First-principles data

compound; symmetry; theory; result
EuRhO3; Pnma; r²SCAN; saturation magnetization 1.18 T
SrRhIr; Imma; r²SCAN; "bare conduction-electron plasma energy Ep 3.98 eV; lowest of the three principal unscreened plasma energies 3.60 eV; lowest plasmon energy 9.44 eV; negative of the ratio of the real to the imaginary part of the permittivity at 633 nm 0.64; αs (opaque sample) 32 %; visible transmittance T_vis at a film thickness of 10 nm 21 %"